First-principles data

We ran DD-PBE0 on HSE06 geometries on a pair made of substitutional hafnium on the aluminum site and substitutional beryllium on the aluminum site (Hf_Al–Be_Al) in wurtzite AlN (charge -1, spin 1/2, about C1 symmetry, nucleus: N with 4 Al at 1.87 to 1.90 Å, 3.5 Å from the atom with the most spin) and found that its a_iso(¹⁴N) is 18.4 MHz, its ¹⁴N dipolar HFCC A_dip (A∥ = A_iso + 2A_dip) is 1.26 MHz, its ¹⁴N nuclear quadrupole coupling constant is -0.11 MHz and its Voronoi spin population of the atom is 0.037 electrons.